DFT results

r2SCAN meta-GGA run on monoclinic ZrO2 (space group P21/c), Ca on Zr's site next to Hf on Zr's site, charge -2 (remark: such values missed their lab check, which had only other elements) finished: Zr 3d initial-state CLS (binding-energy scale, perfect-crystal reference) of one atom at a distance of 3.1 Å from the defect centre = -0.53 eV, Zr 3d initial-state CLS (binding-energy scale, perfect-crystal reference) of one atom at a distance of 4.3 Å from the defect centre = -0.48 eV